Y$_3$NiCu$_2$Al$_3$ [P-62m] | PET-OMat-S (machine-learned potential) | bulk modulus: 82 GPa
L12 PdCu$_3$ [Pm-3m], Co$_{Pd}$ center, 1 in 8 | GGA-PBEsol | lattice constant a: 3.642 Å | mean distance from the doped site to its 12 nearest neighbours: 2.532 Å | change in volume per atom: -0.981 %
Ag$_5$Cu$_4$ [I4mm] | DFT-LDA | density of states within about 0.4 eV of the Fermi level: 0.284 states/eV per atom
(0001) TaSn$_2$ surface [P6$_4$22], 12.3 Å film | r²SCAN | surface energy: 1.3 J/m2
La$_3$Zn$_2$Sn$_2$ [Immm], neutral V$_{La}$ center (7-fold site), 35-atom cell, from the pure elements | GGA-PBEsol | formation energy: 2.9 eV
SrAuSi [P-3m1], Ca substituting for Sr, 1 in 18 | r²SCAN | density of states within about 0.4 eV of the Fermi level: 0.592 states/eV per atom
kesterite Cu$_2$ZnSnS$_4$, Hf$_{Cu}$ center (site 1 of 2), 1 in 8 | HSE | calculated widest gap near the Fermi level: 0.713 eV | calculated gap between filled and empty levels: 0.000 eV
(110) Fe$_2$Co surface [I4/mmm], 7.9 Å film | GGA-PBEsol | work function: 4.9 eV
Ti4GeC2P [P-6m2], neutral Ge interstitial, 32-atom cell | HSE | density of states within about 0.4 eV of the Fermi level: 0.324 states/eV per atom
(100) YNbSi surface [P4/nmm], 5.9 Å film | r²SCAN | density of states within about 0.2 eV of the Fermi level: 1.125 states/eV per atom
SiGe [Amm2], neutral V$_{Ge}$ center (next to 1 Ge and 3 Si), under +1.5% of biaxial strain in the (10-10) plane, 32-atom cell | GGA-PBEsol (remark: doubtful: the cell, or its vacuum, may be too small for this result) | calculated widest gap near the Fermi level: 0.310 eV | calculated gap between filled and empty levels: 0.310 eV; vs expt.: Si0.5Ge0.5 (alloy, amorphous): optical gap = 1.45 eV (film, hydrogenated a-Si,Ge:H, about 50 at.% Ge, glow discharge, Tauc plot)
Sr$_5$N$_2$S$_2$ [C2/m] | TASK | calculated smallest direct gap: 2.415 eV
Pd2CuIn [P3m1] | PET-MAD-S 1.6 (machine-learned potential) | volume: 16 Å³/atom
(100) AlSiP$_3$ surface [Pnma], 8.8 Å film | SCAN (remark: doubtful: the cells may differ in a second way, such as a distortion that only some of them made, so their differences needn't come from the stated change) | ionization energy: 5.0 eV
Co$_2$ZrSi$_2$ [I4/mmm], Au$_{Co}$ center, 1 in 10 | r2SCAN+rVV10 | substitution energy: 1.6 eV
CaMg2Cu2 [Cmc21] | GGA-PBEsol (remark: doubtful) | density of states within about 0.2 eV of the Fermi level: 0.476 states/eV per atom